[WC] ZnBi₂TiO₆ [No. 146]: calculated minimum direct energy gap = 2.767 eV
[DFT (LDA)] Al₄HfZrC₅ [No. 160], -3% biaxial strain in the (11-20) plane: density of states N(E) averaged over approximately E_F ± 0.4 eV = 0.159 states/eV per atom
[BLYP] h-BN [No. 194], -1% biaxial strain in the (0001) plane: m_e* = 0.53 m_0
[LDA (VWN)] 1T-SnSSe: harmonic mean of the directional hole effective masses = 0.663 m_0